Calculated properties

RhTaO₄ (space group Cmmm) was studied in DFT (LDA), where its V/N equals 10.8 Å3/atom.
Within DFT-PBEsol, LuRhPt (space group Imma) is found to have a near-Fermi-level density of states (DOS, window half-width ≈ 0.2 eV) of 0.884 states/eV per atom, a GH of 78.57 GPa, a Hill Young's modulus EH of 207.0 GPa, a ħω_p (directional average) of 4.315 eV, a ρ × λ (directional average) of 11.01 10⁻¹⁶ Ω m² and a Poisson's ratio νH in the Hill approximation of 0.317.
VCu₃Zn₂ (space group P4/mmm) was studied in SCAN, where its calculated energy gap equals 0.00 eV.
Within HISS, Mn6InGaC2 (space group Fm-3m) (+2% uniaxial strain along [001], other dimensions held) is found to have a calculated energy gap of 0.00 eV.
La₃Zn₂Ge (space group Cmmm) was studied in DFT-PBEsol, where its heat of formation equals -0.45 eV/atom.
CdIn₂HfO₆ (space group R3) was studied in MACE-MPA-0 (machine-learned potential), where its incompressibility equals 146 GPa.
InGa₃TeSeS₂ (space group Cm) was studied in PBEsol+D3(BJ), where its V/N equals 24.5 Å3/atom.
AgScGeS₄ (space group I-4) was studied in DFT-PBEsol, where its conduction-band effective mass equals 0.96 m_e.
Within DFT (r2SCAN), Ag3NbS3Se (space group R3m) is found to have a theoretical density of 4.358 g/cm3, a ⟨dNN⟩ of 2.424 Å, a lattice constant a of 8.709 Å, a cell length c of 10.30 Å and an average nearest-neighbor distance at the 4-coordinate Nb site of 2.373 Å.
La₂Co₂GeSi (space group P4mm) was studied in DFT (LDA), where its magnetization M equals 0.12 μB/atom.
SiS₂F₅ (space group C2/m) was studied in DFT (LDA) (remark: doubtful: it relaxed to a cell whose proportions differ from the given one's by over 8%), where its V/N equals 13.4 Å3/atom.
Within hybrid DFT (HSE06), Pd₄Zn₂AgSn (space group P4/mmm) (in the Pd₄Zn₂InSn lattice) is found to have a calculated energy gap of 0.00 eV.